Calculated properties

Ba2ZrSnO6 (Fm-3m) was studied in DFT-LDA, where its bulk elastic modulus equals 172 GPa.